Within HSE06 on r²SCAN geometries, an Ru atom dissolved interstitially in amorphous SiOCN with 11% H content (q = 0, average of the lowest-energy sites of the cells) (remark: not checked against measurements; the glass is a bond-switching model) is found to have a solution energy relative to an isolated Ru atom of -2.65 eV.